First-principles data

Within vdW-DF, MgCdC2N4 in R-3m, no. 166 (2/2 SL) is found to have a formation energy per atom of -0.5 eV atom⁻¹.
Within rVV10, GeSiC3 in R-3m, no. 166 is found to have a formation energy per atom of 0.4 eV atom⁻¹.